Compound, System, Functional, Remark, Result
anatase TiO2 with 2 W for Ti and 1 Ti vacancy in 16 formula units, "lowest arrangement found, stress-free, space group C2", HSE06 on r2SCAN+rVV10 geometries, not checked against measurements, calculated band gap 3.43 eV
"(Mg, Ge) co-doped layered hexagonal AlN with 8.33% Mg and 8.33% Ge on the cation sites, layers held flat", "stress-free, one quasi-random Al40Mg4Ge4N48 cell", DFT-r2SCAN, the same calculation in HSE06 missed its lab check, calculated band gap (counting any defect levels) 2.89 eV
polar orthorhombic (Pca21) Hf0.5Zr0.5O2 with Ba on 6.25% of the cation sites and W on 6.25% of the cation sites, "stress-free, one quasi-random Hf14Zr14Ba2W2O64 cell", HSE06 on r2SCAN+rVV10 geometries, not checked against measurements, calculated band gap (counting any defect levels) 3.88 eV
polar orthorhombic (Pca21) Hf0.5Zr0.5O2 with Ge on 6.25% of the cation sites and Ce on 6.25% of the cation sites, "stress-free, one quasi-random Hf14Zr14Ge2Ce2O64 cell, uniform polarization reversal with oxygen crossing the cation planes, through Pbcm", HSE06 on r2SCAN+rVV10 geometries, -, calculated band gap (at the transition state) 3.89 eV
polar orthorhombic (Pca21) Hf0.5Zr0.5O2 with Sr on 3.12% of the cation sites and Ta on 6.25% of the cation sites, "stress-free, one quasi-random Zr15Hf14Ta2SrO64 cell, uniform polarization reversal through the tetragonal structure", HSE06 on r2SCAN+rVV10 geometries, -, calculated band gap (at the transition state) 5.52 eV
bilayer of GaSe-type GaInS2 (S-Ga-In-S from the bottom) on SnSe2 in AbC BaaB stacking, "sites lettered from the bottom, anions in capitals, strained to a common lattice", rev-vdW-DF2, not checked against measurements, calculated band gap 0.60 eV
monoclinic (P21/c) HfO2 with Ba on 3.12% of the cation sites and Ta on 6.25% of the cation sites, "stress-free, one quasi-random Hf29Ta2BaO64 cell", HSE06 on r2SCAN+rVV10 geometries, not checked against measurements, calculated band gap (counting any defect levels) 4.97 eV
rock salt AlN with Zn on 25% of the cation sites and Mo on 8.33% of the cation sites, "stress-free, one quasi-random Al32Zn12Mo4N48 cell", DFT-r2SCAN, the same calculation in HSE06 missed its lab check, calculated band gap (counting any defect levels) 0.85 eV
"o-ZrO2 (Pca2₁, polar) with 1.56% of O sites vacant and uncompensated", "clamped to the polar phase's (001) plane at -2% biaxial strain, in its own lowest orientation, Zr32O63 cell", DFT-PBEsol, not checked against measurements, calculated band gap (counting any defect levels) 1.32 eV
monolayer SnSe2 on a polar monolayer of α-In2Se3-type Al2Se3, "1×1 on 1×1 cells, the polar layer strained to fit, the polar layer's dipole towards SnSe2, which lies on its fourfold side", r2SCAN+rVV10, "not checked against measurements; rough, as the gap is nearly or fully closed", calculated band gap 0.03 eV
wurtzite AlN with Ga on 4.17% of the cation sites and Gd on 4.17% of the cation sites, "stress-free, one quasi-random Al44Ga2Gd2N48 cell, uniform polarization reversal through the layered hexagonal structure", HSE06 on r2SCAN+rVV10 geometries, 4f levels left out, calculated band gap (at the transition state) 4.17 eV
antipolar Pbca phase of ZrO2 with Zn substituted on 3.12% of the cation sites and 1.56% of the O sites vacant for charge compensation, "clamped to the polar phase's (001) plane at -2% biaxial strain, in its own lowest orientation, one quasi-random Zr31ZnO63 cell", HSE06 on r2SCAN+rVV10 geometries, not checked against measurements, calculated band gap (counting any defect levels) 5.13 eV
"(Li, Nb) co-doped layered hexagonal GaN with 4.17% Li and 4.17% Nb on the cation sites, layers held flat", "stress-free, one quasi-random Ga44Li2Nb2N48 cell", HSE06 on r2SCAN+rVV10 geometries, this method missed its lab check, calculated band gap (counting any defect levels) 2.59 eV
rutile TiO2 with 1 Lu for Ti and 1 Ta for Ti in 16 formula units, "lowest arrangement found, stress-free, space group Cm", DD-PBE0 on r2SCAN+rVV10 geometries, not checked against measurements; the rutile cell can't hold a distortion that may lower it; 4f levels left out, calculated band gap 3.06 eV
"cation-anion co-doped m-ZrO2 (P21/c), Al on 3.12% of cation sites, Cl on 1.56% of anion sites", "stress-free, one quasi-random Zr31AlO63Cl cell", r2SCAN+rVV10, not checked against measurements, calculated band gap (counting any defect levels) 4.11 eV
"Hf0.5Zr0.5O2:Sr,W (6.25 and 6.25 cat%, respectively) in the monoclinic P21/c phase", "stress-free, one quasi-random Hf14Zr14Sr2W2O64 cell", HSE06 on r2SCAN+rVV10 geometries, not checked against measurements, calculated band gap (counting any defect levels) 3.88 eV